Task: estimate the ωB97X-D3(BJ) result for gaseous furan⁺ (doublet, cation of: furan).
Answer: least positive CH fragment charge (Hirshfeld) 0.15 e, highest sum of Hirshfeld atomic charges within one CH group 0.35 e, net atomic charge of oxygen in the Hirshfeld scheme -0.01 e, lowest Hirshfeld spin population among the CH groups 0.1, highest CH group spin population (Hirshfeld) 0.40 and net Hirshfeld spin population at the O site 0.02

Task: estimate the ωB97X-D3(BJ) result for gaseous imidazole⁺ (doublet, cation of: imidazole).
Answer: least positive CH fragment charge (Hirshfeld) 0.27 e, highest sum of Hirshfeld atomic charges within one CH group 0.35 e, q_Hirshfeld(NH group) 0.21 e, Hirshfeld atomic charge of the N with no bonds to H -0.14 e, lowest Hirshfeld spin population among the CH groups 0.29 and highest CH group spin population (Hirshfeld) 0.37